DFT results

| compound | space group | system | method | remark | surface energy [J/m2] |
|---|---|---|---|---|---|
| LaOBr(101) | P4/nmm | 14.3 Å film | MS-PBEl | doubtful: it includes the strain energy of another functional's geometry | 0.6 |
| Pd2GeSi | P4mm | (110) surface, 4.8 Å film | r2SCAN | - | 0.7 |
| CaIrIn4(001) | Pmma | 22.3 Å film | LDA | doubtful: it includes the strain energy of another functional's geometry | 1.1 |
| Cs2PdTe2(010) | Immm | 12.3 Å film | HSE06 | - | 0.3 |
| FePt4Ni4(110) | I4/mmm | 11.1 Å film | r²SCAN+rVV10 | - | 2.4 |
| Ca2CrNbO6 | P21/c | (010) surface, 5.5 Å film | PBEsol | not the ground state | 1.3 |
| Sr5CaZn6(010) | Cmmm | 8.0 Å film | AM05 | - | 0.8 |
| Ta2SnO6(110) | C2/m | 7.1 Å film | HSE06 | doubtful: the cells may differ in a second way, such as a distortion that only some of them made, so their differences needn't come from the stated change | 0.5 |